Si, Sb_Si-Pt_Si associate, charge 0, spin 1/2, about Cs symmetry, nucleus: Sb with 3 Si at 2.52 to 2.53 Å and 1 Pt at 2.55 Å, part of the defect, 2.55 Å from the atom with the most spin; PBEsol on HSE06 geometries (remark: the isotropic part lacks core polarization; in a test radical the isotropic part was over 25% off the all-electron value); A_iso(¹²¹Sb): -25.6 MHz; ¹²¹Sb dipolar hyperfine coupling T (A∥ = a_iso + 2T): -2.49 MHz
HfSiO4 (I41/amd, #141), Sb_Hf, charge 0, spin 1/2, about D2d symmetry, nucleus: Sb with 8 O at 2.15 to 2.32 Å, part of the defect and with the most spin; PBEsol on HSE06 geometries (remark: this charge is never the stable one; the isotropic part lacks core polarization; in a test radical the isotropic part was over 25% off the all-electron value); A_iso(¹²¹Sb): 18730 MHz; ¹²¹Sb dipolar hyperfine coupling T (A∥ = a_iso + 2T): 3.24 MHz